Computed values

Task: estimate the vdW-DF-C09 result for the (100) surface of Zr2TaSi2 [P4/mbm] (6.8 Å film).
Answer: N(E) within ~0.2 eV of EF 1.075 states/eV per atom

Q: What does r2SCAN+SOC give for MgIrRhAl [F-43m]?
A: The N(E) within ~0.2 eV of EF is 0.255 states/eV per atom and the mean carrier speed at the Fermi energy is 9.315 10⁵ m/s.

Q: What does r2SCAN+rVV10 give for the (10-10) surface plane of trigonal Cu4GaPd7 [P-3m1, No. 164] (slab thickness = 7.3 Å) (remark: doubtful)?
A: The N(E) within ~0.2 eV of EF is 0.485 states/eV per atom.

Task: estimate the HSE06 result for the (11-20) surface plane of trigonal Au3PdSn6 [P3m1, No. 156] (slab thickness = 6.8 Å).
Answer: N(E) within ~0.2 eV of EF 0.328 states/eV per atom

Q: What does HSE06 give for orthorhombic AlCo2Zr2 [Immm, No. 71]?
A: The N(E) within ~0.2 eV of EF is 0.577 states/eV per atom.

Q: What does r2SCAN+SOC give for the (010) surface plane of orthorhombic BaGe2Ru2 [Fddd, No. 70] (slab thickness = 15.7 Å)?
A: The N(E) within ~0.2 eV of EF is 0.517 states/eV per atom.

Task: estimate the BLYP result for the (100) surface of La4InTe3 [I4/mmm] (6.4 Å film).
Answer: N(E) within ~0.2 eV of EF 0.624 states/eV per atom

Q: What does r2SCAN give for the (110) surface plane of monoclinic Au3Ge2Sn2 [C2/m, No. 12] (slab thickness = 11.3 Å)?
A: The N(E) within ~0.2 eV of EF is 0.339 states/eV per atom.

Task: estimate the r2SCAN result for tetragonal Co2NiRh [I4/mmm, No. 139].
Answer: N(E) within ~0.2 eV of EF 0.790 states/eV per atom, mean carrier speed at the Fermi energy 3.504 10⁵ m/s, spin polarization around the Fermi energy -62.23 % and maximum spin magnetic moment on a single atom 2.097 Bohr magnetons

Q: What does r2SCAN give for TiAlN [I-4m2]?
A: The N(E) within ~0.2 eV of EF is 0.601 states/eV per atom.

Q: What does r2SCAN give for the (11-20) surface of SrCaPtAl [R3m] (6.5 Å film) (remark: doubtful)?
A: The N(E) within ~0.2 eV of EF is 0.815 states/eV per atom.

Q: What does r2SCAN give for the (10-10) surface plane of hexagonal Au2PdZn3Zr3 [P-62m, No. 189] (slab thickness = 6.4 Å)?
A: The N(E) within ~0.2 eV of EF is 0.884 states/eV per atom.

Task: estimate the r2SCAN+rVV10 result for the (10-10) surface of Nb2RuCo3 [P63/mmc] (12.4 Å film).
Answer: N(E) within ~0.2 eV of EF 1.059 states/eV per atom, spin polarization around the Fermi energy -16.28 % and maximum spin magnetic moment on a single atom 1.808 Bohr magnetons

Task: estimate the LDA result for the (100) surface of NbNiGe [Pnma] (12.5 Å film).
Answer: N(E) within ~0.2 eV of EF 0.878 states/eV per atom

Q: What does PBEsol give for the (100) surface of Ca2Pd3 [P4/mbm] (10.5 Å film)?
A: The N(E) within ~0.2 eV of EF is 0.370 states/eV per atom.

Task: estimate the r2SCAN+SOC result for the (001) surface of IrPdSi2 [P21/m] (12.1 Å film).
Answer: N(E) within ~0.2 eV of EF 0.297 states/eV per atom

Q: What does HSE12 give for the (100) surface plane of monoclinic Ag5Au4In [C2/m, No. 12] (slab thickness = 7.2 Å) (remark: doubtful)?
A: The N(E) within ~0.2 eV of EF is 0.176 states/eV per atom.

Q: What does r2SCAN+rVV10 give for the (0001) surface plane of hexagonal Rh3V [P63/mmc, No. 194] (slab thickness = 8.5 Å)?
A: The N(E) within ~0.2 eV of EF is 1.112 states/eV per atom.

Task: estimate the r2SCAN result for CrB-type niobium monoboride [Cmcm, No. 63].
Answer: N(E) within ~0.2 eV of EF 0.237 states/eV per atom and mean carrier speed at the Fermi energy 5.818 10⁵ m/s

Q: What does r2SCAN give for the (100) surface of Ti2Ni2CuAl5 [P4/mbm] (13.0 Å film)?
A: The N(E) within ~0.2 eV of EF is 0.496 states/eV per atom.

Task: estimate the PBEsol result for the (10-10) surface plane of hexagonal Al3Cu2NiZr3 [P-62m, No. 189] (slab thickness = 5.6 Å).
Answer: N(E) within ~0.2 eV of EF 1.075 states/eV per atom

Task: estimate the PBEsol result for the (001) surface plane of monoclinic C3Ta2Ti2 [C2/m, No. 12] (slab thickness = 10.4 Å).
Answer: N(E) within ~0.2 eV of EF 0.544 states/eV per atom

Q: What does PBEsol give for the (101) surface plane of tetragonal CeMgSn2 [I-42m, No. 121] (slab thickness = 13.5 Å)?
A: The N(E) within ~0.2 eV of EF is 2.273 states/eV per atom, the spin polarization around the Fermi energy is 71.56 % and the maximum spin magnetic moment on a single atom is 0.799 Bohr magnetons.

Q: What does HSE06 give for the (010) surface plane of orthorhombic CoGa2Zr [Cmcm, No. 63] (slab thickness = 9.4 Å)?
A: The N(E) within ~0.2 eV of EF is 0.517 states/eV per atom.